Simulation summary

We ran DFT-PBEsol on a nanosheet of YH and found that its out-of-plane distance between the outermost atoms is 5.036 Å, its length of lattice vector a is 3.466 Å and its ⟨dNN⟩ (H site, 3-fold coordination) is 2.267 Å.
We ran DFT (r2SCAN) on MoTiHf2Si4 in Pmmm (at 16 GPa) and found that its longest Mo–neighbour distance in the first coordination sphere is 2.811 Å and its relative volume change is -9.165 %.